crystal, case, method, remark, result
amorphous InGaZnO4 of low density (4.75 g/cm³), "O atom (bonded to 2 In and 1 Zn at 1.97 to 2.15 Å), defect-free, quenched sample 3", HSE06 on r2SCAN geometries, such values missed their lab check; a learned potential made the glass, oxygen-17 quadrupolar coupling C_Q 6.71 MHz
"SiOCH model surface of methylated a-SiO2 (2.8 Si-CH3/nm², 1.4 OH/nm²)", "reaction C6H15Si* + H2 → C6H16Si + H* at a full inhibitor layer of butyl(dimethylamino)dimethylsilane (bound by SiMe2(nBu)(NMe2) + H* → SiC6H15* + C2H7N; 0.7 per nm²), supercell area 1.45 nm², p_gas = 10 Pa", transition-state theory on r2SCAN+rVV10, this method missed its lab check on layers' densities and losses; one patch of a glass that a learned potential made; the slab may have a lower form, log10[k_des(product) (s⁻¹)] at 250 °C 13.0; log10 of the probability of reaction per gas-surface collision at 250 °C -27.7